ordered GaTe0.25S0.75 [Pm], +3.38% shear strain between [100] and [010]; r2SCAN+D3(BJ); computed Eg (direct) 1.449 eV
C2H6Cl5SeTa [Cmc21], +1% biaxial strain in the (001) plane; HSE06+D3; computed Eg (direct) 3.332 eV; mh* (harmonic average over directions) 5.380 m₀
CaPdPO6 [P312], on the lattice of BaPdPO6; r2SCAN meta-GGA; elastic stiffness constant C44 5.42 GPa; Poisson's ratio (Voigt–Reuss–Hill average) 0.291
Co3Cu [P-6m2], -0.8% biaxial strain in the (0001) plane; rSCAN; magnetic moment per atom 1.3 μ_B/atom
MnFe2Pt2Ni5 [P4/mmm]; MACE-MPA-0 (machine-learned potential); ΔEf -0.1 eV atom⁻¹
Zr2Co2Ag [Immm]; PET-OMat-S (machine-learned potential); ΔEf -0.2 eV atom⁻¹
VMnCoGe [P4mm]; DFT-LDA; volume 11 Å³/atom
Ti4NbGa3 [I4/mmm]; r2SCAN meta-GGA; N(E) within ~0.2 eV of EF 0.449 states/eV per atom